DFT results

With DFT (r2SCAN), we obtain for GdNi3 [R-3m, #166] a density of 9.70 g/cm³, an energy above competing phases of -4 meV/atom, a cohesive energy of 4.82 eV/atom and a states at Fermi level of 0.73 per eV per atom. With DFT (r2SCAN), we obtain for Ti4AgGa7Al4 [P-42m, #111] a density of 5.92 g/cm³, an energy above competing phases of 49 meV/atom, a cohesive energy of 3.86 eV/atom and a states at Fermi level of 0.43 per eV per atom. With r2SCAN+D4, we obtain for La2O2(CO3) (lanthanum dioxycarbonate) [C2/c, #15] a density of 5.37 g/cm³ and an energy above competing phases of -90 meV/atom. Calculations on CdNiHf2O7 [Cmcm, #63] with DFT (r2SCAN) yield a density of 8.84 g/cm³, an energy above competing phases of 23 meV/atom and a cohesive energy of 6.03 eV/atom. Calculations on HgSi7(P2O7)8 [P-1, #2] (spin-paired calculation) with DFT (r2SCAN) yield a density of 3.16 g/cm³ and a cohesive energy of 5.41 eV/atom. Calculations on KSc2TiO4 [R-3m, #166] (spin-paired calculation) with DFT (r2SCAN) yield a density of 4.20 g/cm³, a cohesive energy of 6.03 eV/atom and a states at Fermi level of 0.30 per eV per atom. With DFT (r2SCAN), we obtain for sodalite-type zinc(II) oxide a density of 4.67 g/cm³, an energy above competing phases of 102 meV/atom and a cohesive energy of 3.69 eV/atom. In the lab, ZnO (P63mc) shows a density of 5.6 g/cm³ (pigment). In the lab, ZnO (hexagonal, P63mc) shows a cohesive energy of 3.7563 eV per atom (0 K). Calculations on MgRuSi [Fdd2, #43] with DFT (r2SCAN) yield a density of 6.11 g/cm³, an energy above competing phases of 185 meV/atom and a cohesive energy of 4.56 eV/atom.